Computed values

HSE06 on r²SCAN geometries run on amorphous InGaZnO4 of low density (5.24 g/cm³), O atom (bonded to 2 Ga and 1 Zn; 3.87 Å from the defect) at an O vacancy holding one H (charge -1; as H on metal; the missing O was bonded to 2 In and 1 Zn; nearest metals In at 1.6 Å, In at 1.8 Å, Zn at 2.2 Å, Zn at 2.6 Å and In at 3.4 Å) (remark: such values missed their lab check; a learned potential made the glass; metals trap two of the electrons, and in HSE06 such forms are almost never as stable as charge +1; the sign means little, as η is near 1) finished: nuclear quadrupole coupling constant C_Q of ¹⁷O = -4.07 MHz